Calculations on ordered GaTe<sub>0.5</sub>Se<sub>0.5</sub> in P-6m2 (-2.4% uniaxial strain along [11-20]) with r2SCAN+D3(BJ) (remark: without LO-TO splitting) yield a top zone-centre optical mode of 302 1/cm.
With HSE03, we obtain for CaNi2AgZn2 in P-3m1 (remark: without LO-TO splitting) a top zone-centre optical mode of 211 1/cm.